ordered Sn0.5Ge0.5S1.5Se0.5 [P1, #1], -1.5% (001) biaxial strain by DFT-r2SCAN -> longest distance from Se to its first shell of neighbours 2.538 Å, strain normal to the (001) plane 1.742 %
AlMgPO5 [P2_1/c, #14], +1.12% shear, axes [010] and [001] by DFT-HSE06 -> calculated smallest direct gap 7.054 eV
TiCoNi2Si4 [Pm] by rSCAN -> density of states within about 0.2 eV of the Fermi level 0.507 states/eV per atom
MgZn2Te3 [P3m1], -0.8% biaxial strain in the (11-20) plane by DFT-r2SCAN -> lattice constant a 4.373 Å, lattice constant c 21.54 Å, density 4.970 g/cm³, mean distance to the nearest neighbour 2.659 Å, shortest distance from Mg to its first shell of neighbours 2.731 Å, longest distance from Mg to its first shell of neighbours 2.788 Å